Calculated properties

With r²SCAN+rVV10, we obtain for the band of the Si-H stretch of SiH3 bonded to Si (2 modes per cell) at the reacting site after the step Si2H6(g) → Si2H5* + H* (at two bonded surface atoms (bare Si and bare Ge)) on otherwise H-passivated (110) surface of Si (1.3 nm² surface cell) (remark: not checked against measurements; the product may have lower forms) an absolute IR intensity A per cell (E-field perpendicular to the surface) of 71 km/mol.

With GGA-PBEsol, we obtain for the band of the bend of NH bonded to two Si (mixed with the torsion of OH bonded to Si; the lower in wavenumber of 2 such; one mode per cell) at the reacting site before the step O-H* + SiMe3(NMe2) → O-SiMe3* + HNMe2 on β-Si3N4(0001) with 6.0 OH and 6.0 NH per nm² (1.5 nm² cell) (remark: not checked against measurements) an absolute IR intensity A per cell (E-field perpendicular to the surface) of 5.3 km/mol.

Calculations on the band of the bend of OH bonded to Al and Si (one mode per cell) at the reacting site after the step O-SiMe3* + AlCl3 → O-AlCl2* + SiMe3Cl (earlier: SiMe3(NMe2) binds at O-H and loses NMe2 as HNMe2) on hydroxylated (101) face of α-cristobalite SiO₂ with 4.9 OH nm⁻² present as single silanols (1.6 nm² surface cell) with GGA-PBEsol (remark: not checked against measurements; the product may have lower forms; rough, from few k-points) yield an IR intensity per cell summed over both in-plane directions of 120 km/mol.

With rev-vdW-DF2, we obtain for the band of the up-and-down vibration of H bonded to three Mo (mixed with the in-plane vibration of H bonded to three Mo; one mode per cell) at the reacting site before the step C5H5* + H* → CpH (earlier: CpH dissociates at a bond to H) on bare Mo(110) surface (1.1 nm² surface cell) (remark: not checked against measurements) an absolute IR intensity A per cell (E-field perpendicular to the surface) of 0.8 km/mol.

Calculations on the band of the symmetric Ru-Si stretch of Si bonded to three Ru (one mode per cell) at the reacting site after the step SiH2* → SiH* + H* (earlier: SiH4 dissociates at its bond to H, then the fragment gives H to the face) on bare Ru(0001) surface (1.0 nm² surface cell) with rev-vdW-DF2 (remark: not checked against measurements; one H had left the Si atom beforehand, which the equation doesn't show; the product may have lower forms) yield an absolute IR intensity A per cell (E-field perpendicular to the surface) of 0.2 km/mol.

With rev-vdW-DF2, we obtain for the band of the bend of OH bonded to two Hf (the highest in wavenumber of 5 such; one mode per cell) at the reacting site after the step O-H* + O-HfCl3* → (O)2HfCl2* + HCl (earlier: HfCl4 binds at O-H and loses Cl as HCl) on amorphous HfO₂ surface carrying 6.7 × 10¹⁴ OH/cm² (1.2 nm² surface cell) (remark: not checked against measurements; one small patch, and a learned potential made the glass; the product may have lower forms) an absolute IR intensity A per cell (E-field perpendicular to the surface) of 42 km/mol.

With rev-vdW-DF2, we obtain for the band of the in-plane vibration of H bonded to three Ir (the lower in wavenumber of 2 such; one mode per cell) at the reacting site before the step OMe* + H* → MeOH (earlier: MeOH dissociates at a bond to H) on bare Ir(111) surface (1.0 nm² surface cell) (remark: not checked against measurements) an absolute IR intensity A per cell (E-field perpendicular to the surface) of 0.0 km/mol.

With GGA-PBEsol, we obtain for the band of the bend of OH bonded to Ga and In (the highest in wavenumber of 4 such; one mode per cell) at the reacting site before the step O-SiH2(NEt2)* + H2O → O-SiH2(OH)* + HNEt2 (earlier: SiH2(NEt2)2 binds at O-H and loses NEt2 as HNEt2) on amorphous InGaZnO₄ surface carrying 6.9 × 10¹⁴ OH/cm² (1.2 nm² surface cell) (remark: not checked against measurements; one small patch, and a learned potential made the glass) an absolute IR intensity A per cell (E-field perpendicular to the surface) of 17 km/mol.